1. c-Si, (Hᵢ–Oᵢ) defect complex, charge +1, Cs symmetry, local vibrational mode: the 3rd highest of 4, shared by the defect's O and H: RPBE at r2SCAN's lattice vibrational wavenumber in the harmonic approximation using a cell with 64 sites and a single k point 978 cm⁻¹
2. alpha-quartz SiO₂, (B_Si–S_O) defect complex, charge 0, C1 symmetry, local vibrational mode: the 2nd highest of 4: r2SCAN (remark: its lab check passed, but had no case like this) harmonic frequency 1303 cm⁻¹, harmonic wavenumber ν̃ after ¹¹B → ¹⁰B isotope substitution of the defect boron atom 1334 cm⁻¹, harmonic wavenumber after ¹⁶O → ¹⁸O isotopic substitution of one oxygen atom 1.38 Å from the defect's boron 1287 cm⁻¹
3. β-Si3N4(0001) with 6.0 Cl and 6.0 NH per nm², band of the N-H stretch of weakly hydrogen-bonded NH bonded to two Si (9 modes per cell), cell area 1.5 nm²: PBEsol (remark: such values missed their lab check in r2SCAN+rVV10) harmonic band position averaged over modes with intensities as weights 3408 cm⁻¹
4. clean Ru(0001), loss peak (mostly the C-H stretch of CH3 bonded to N; the 2nd highest in wavenumber of 3 such) in the infrared difference spectrum (after less before, reacting groups only, field normal to the surface, 20 cm-1 line width) of the step NMe2* + H* → HNMe2 (earlier: HNMe2 dissociates at a bond to H), cell area 1.0 nm²: r2SCAN+rVV10 (remark: such values missed their lab check in r2SCAN+rVV10; the product may have lower forms) harmonic vibrational frequency 2804 cm⁻¹
5. hafnon (HfSiO₄), Si_Hf center, charge 0, Cs symmetry, local vibrational mode: the highest of 4, mostly of atoms other than the defect's Si, in a phonon gap: r2SCAN (remark: its lab check passed, but had no case like this; the structure may be metastable in r2SCAN) harmonic frequency 845 cm⁻¹
6. zinc-blende SiGe in #216, N_Si center, an ordered alloy, charge +1, Td symmetry, local vibrational mode: the only one, 3-fold degenerate: HSE06 at r2SCAN's lattice vibrational wavenumber in the harmonic approximation using a cell with 64 sites and a single k point 433 cm⁻¹
7. gaseous CH2Cl⁻, singlet, anion of: chloromethyl radical: ωB97X-D3(BJ) harmonic normal-mode frequency no. 1 of 6 counted from the lowest 480 cm⁻¹, harmonic normal-mode frequency no. 2 of 6 counted from the lowest 1043 cm⁻¹, harmonic normal-mode frequency no. 3 of 6 counted from the lowest 1082 cm⁻¹, harmonic normal-mode frequency no. 4 of 6 counted from the lowest 1406 cm⁻¹, harmonic normal-mode frequency no. 5 of 6 counted from the lowest 2922 cm⁻¹, harmonic normal-mode frequency no. 6 of 6 counted from the lowest 2984 cm⁻¹
8. hydroxylated (0001) surface of wurtzite ZnO with 5.6 bridging OH groups per nm², band of the O-H stretch of OH bonded to Mo and Zn (one mode per cell) at the reacting site after the step O-H* + MoO2Cl2 → O-MoO2Cl* + HCl, cell area 1.1 nm²: r2SCAN+rVV10 (remark: such values missed their lab check in r2SCAN+rVV10; the slab has an unscreened polarization field; the product may have lower forms) harmonic vibrational frequency 3740 cm⁻¹, anharmonic vibrational frequency in the Morse approximation 3552 cm⁻¹, harmonic frequency with H replaced by D 2722 cm⁻¹
9. clean Si0.75Ge0.25(001)-2×1, band of the Si-H stretch of SiH bonded to two Cl and Si (one mode per cell) at the reacting site after the step SiH2Cl2(g) → SiHCl2* + H* (at the two atoms of one dimer (bare Si and bare Si)), cell area 2.4 nm²: r2SCAN+rVV10 (remark: the product may have lower forms) harmonic vibrational frequency 2208 cm⁻¹, anharmonic vibrational frequency in the Morse approximation 2128 cm⁻¹, harmonic frequency with H replaced by D 1589 cm⁻¹
10. (110)-oriented germanium with hydrogen surface termination outside the reaction site, band of the Ge-H stretch of GeH bonded to three Ge (one mode per cell) at the reacting site before the step AsH3(g) → AsH2* + H* (at two bonded surface atoms (bare Ge and bare Ge)), cell area 1.4 nm²: rev-vdW-DF2 harmonic vibrational frequency 1924 cm⁻¹
11. tetragonal GeO₂, Hᵢ center, charge +1, Cs symmetry, local vibrational mode: the 4th highest of 4, mostly of atoms other than the defect's H, in a phonon gap: r2SCAN (remark: its lab check passed, but had no case like this; may lie within the host's longitudinal optical band) harmonic frequency 488 cm⁻¹
12. α-Al₂O₃(0001) (hydroxylated, bridging OH: 15.3 nm⁻²), band of the O-H stretch of OH bonded to two Al (the higher in wavenumber of 2 such; 3 modes per cell) at the reacting site before the step O-H* + HfI4 → O-HfI3* + HI, cell area 1.4 nm²: rev-vdW-DF2 (remark: such values missed their lab check in r2SCAN+rVV10) harmonic band position averaged over modes with intensities as weights 3732 cm⁻¹
13. monoclinic ZrO2 in P21/c, C on O's site next to Mg on Zr's site, charge +4, at a 3-fold site of O, C1 symmetry, local vibrational mode: the 3rd highest of 3, mostly of atoms other than the defect's C: RPBE at r2SCAN's lattice (remark: its lab check passed, but had no case like this) harmonic frequency 1058 cm⁻¹
14. InGaZnO4 in P2/m, N on O's site next to W on In's site, Ga and Zn ordered in rows, charge +2, Cs symmetry, local vibrational mode: the only one, mainly a stretch of W-N: HSE06 at r2SCAN's lattice (remark: its lab check passed, but had no case like this) harmonic frequency 959 cm⁻¹
15. Si₂N₂O in #36, B_Si center, charge -1, C1 symmetry, local vibrational mode: the highest of 3, mostly of atoms other than the defect's B, in a phonon gap: HSE06 at r2SCAN's lattice (remark: its lab check passed, but had no case like this) harmonic frequency 853 cm⁻¹
16. HfO2 in Pca21, vacancy of O next to interstitial H, charge +1, at a 3-fold site of O, C1 symmetry, local vibrational mode: the highest of 3: RPBE at r2SCAN's lattice (remark: the H fills the vacancy) harmonic frequency 1326 cm⁻¹
17. wurtzite GaN in #186, Nᵢ center, charge -1, Cs symmetry, local vibrational mode: the highest of 5, mainly a stretch of N-N: PBEsol at r2SCAN's lattice harmonic frequency 1073 cm⁻¹
18. anatase (TiO₂), (Hᵢ–Hᵢ) defect complex, charge +2, C2h symmetry, local vibrational mode: the 2nd highest of 4, shared by the defect's H and H: r2SCAN harmonic frequency 3571 cm⁻¹, harmonic vibrational frequency of the doubly deuterated defect (both H → D) 2597 cm⁻¹, harmonic wavenumber after ¹⁶O → ¹⁸O isotopic substitution of one oxygen atom 0.98 Å from the defect's hydrogen 3561 cm⁻¹
19. gaseous SbS2⁻, singlet, anion of: antimony disulfide: ωB97X-D3(BJ) harmonic normal-mode frequency no. 1 of 3 counted from the lowest 161 cm⁻¹, harmonic normal-mode frequency no. 2 of 3 counted from the lowest 464 cm⁻¹, harmonic normal-mode frequency no. 3 of 3 counted from the lowest 467 cm⁻¹
20. bare AlN(10-10), band of the antisymmetric N-C stretch of CH3 bonded to N (mixed with the skeletal bend at Al bonded to four N; one mode per cell) at the reacting site after the step SiMe3(NMe2) → SiMe3* + NMe2*, cell area 0.9 nm²: PBEsol (remark: the product may have lower forms) harmonic vibrational frequency 1177 cm⁻¹
21. B1 MgO, (N_O–Hᵢ) defect complex, charge 0, C3v symmetry, local vibrational mode: the highest of 2, mainly a stretch of N-H: r2SCAN harmonic frequency 3464 cm⁻¹, ω_harm (defect H → D) 2532 cm⁻¹, harmonic frequency ω with nitrogen-15 substituted for the defect's nitrogen-14 atom 3456 cm⁻¹
22. 2H-MoS2 in P63/mmc, Nb on Mo's site next to interstitial H, 2H polytype, at the measured lattice, charge 0, Cs symmetry, local vibrational mode: the 3rd highest of 3, a bend or wag of H across its bond to S: PBEsol (remark: the structure may be metastable in r2SCAN; may lie within the host's longitudinal optical band) harmonic frequency 455 cm⁻¹
23. gaseous CHFCl⁻, singlet, anion of: chlorofluoromethyl radical: ωB97X-D3(BJ) harmonic normal-mode frequency no. 1 of 6 counted from the lowest 283 cm⁻¹, harmonic normal-mode frequency no. 2 of 6 counted from the lowest 477 cm⁻¹, harmonic normal-mode frequency no. 3 of 6 counted from the lowest 862 cm⁻¹, harmonic normal-mode frequency no. 4 of 6 counted from the lowest 1107 cm⁻¹, harmonic normal-mode frequency no. 5 of 6 counted from the lowest 1328 cm⁻¹, harmonic normal-mode frequency no. 6 of 6 counted from the lowest 2872 cm⁻¹
24. gaseous LaH3, name: lanthanum trihydride: ωB97X-D3(BJ) harmonic normal-mode frequency no. 1 of 6 counted from the lowest 287 cm⁻¹, harmonic normal-mode frequency no. 2 of 6 counted from the lowest 518 cm⁻¹, harmonic normal-mode frequency no. 3 of 6 counted from the lowest 519 cm⁻¹, harmonic normal-mode frequency no. 4 of 6 counted from the lowest 1367 cm⁻¹, harmonic normal-mode frequency no. 5 of 6 counted from the lowest 1368 cm⁻¹, harmonic normal-mode frequency no. 6 of 6 counted from the lowest 1438 cm⁻¹
25. Co(0001), with a full layer of H in fcc hollows, band of the in-plane vibration of H bonded to three Co (mixed with the up-and-down vibration of H bonded to three Co; the highest in wavenumber of 4 such; 6 modes per cell), cell area 0.8 nm²: PBEsol (remark: such values missed their lab check in r2SCAN+rVV10) harmonic band position averaged over modes with intensities as weights 1199 cm⁻¹